Computed values

formula & space group & case & theory & remark & result \\
\hline
baddeleyite-type HfO2 & - & mercury replacing hafnium, total magnetic moment 1 μB for q = -3 and 0 μB for q = -4, metastable configuration at q = -4 & DD-r2SCAN & one charge is never the lowest (negative U); such values missed their lab check & Franck–Condon shift dFC in charge state -3, from the geometry of charge state -4 2.04 eV; Franck–Condon shift dFC in charge state -4, from the geometry of charge state -3 1.55 eV \\
alpha-quartz SiO2 & - & lead replacing silicon, net spin moment: 0 μB for charge 0, 1 μB for charge -1 & DFT-r2SCAN & such values missed their lab check & Franck–Condon shift dFC in charge state 0, from the geometry of charge state -1 1.41 eV; Huang–Rhys factor in charge state 0, starting from the geometry of charge state -1 65; effective phonon energy ħΩ in charge state 0, along the 0/-1 configuration coordinate 17 meV; Franck–Condon shift dFC in charge state -1, from the geometry of charge state 0 1.26 eV; Huang–Rhys factor in charge state -1, starting from the geometry of charge state 0 50; effective phonon energy ħΩ in charge state -1, along the 0/-1 configuration coordinate 20 meV \\
GaN & - & arsenic replacing nitrogen, net spin moment: 1 μB for charge +1, 0 μB for charge 0 & DD-r2SCAN & such values missed their lab check & Franck–Condon shift dFC in charge state +1, from the geometry of charge state 0 0.41 eV; Huang–Rhys factor in charge state +1, starting from the geometry of charge state 0 9.2; effective phonon energy ħΩ in charge state +1, along the +1/0 configuration coordinate 34 meV; Franck–Condon shift dFC in charge state 0, from the geometry of charge state +1 0.50 eV; Huang–Rhys factor in charge state 0, starting from the geometry of charge state +1 10; effective phonon energy ħΩ in charge state 0, along the +1/0 configuration coordinate 40 meV \\
beta-Si3N4 & P63/m & Cd on Si's site, net spin 1 μB at charge -1 and 0 μB at charge -2 & DFT-r2SCAN & from an extrapolated curve; such values missed their lab check & Franck–Condon shift dFC in charge state -1, from the geometry of charge state -2 0.47 eV; Huang–Rhys factor in charge state -1, starting from the geometry of charge state -2 6.9 \\
4H-SiC & - & hydrogen–beryllium defect pair (H_i–Be_Si), at the k site of the Si sublattice, magnetization 1 μB (charge state 0) and 0 μB (charge state -1), metastable geometry in charge state -1 & DFT-HSE06 & from an extrapolated curve; such values missed their lab check & Franck–Condon shift dFC in charge state 0, from the geometry of charge state -1 0.25 eV; Huang–Rhys factor in charge state 0, starting from the geometry of charge state -1 4.1 \\
Si & - & germanium interstitial, total magnetic moment 1 μB for q = +1 and 0 μB for q = 0, metastable configuration at q = 0 & HISS & one charge is never the lowest (negative U); such values missed their lab check & Franck–Condon shift dFC in charge state +1, from the geometry of charge state 0 0.51 eV; Franck–Condon shift dFC in charge state 0, from the geometry of charge state +1 0.24 eV \\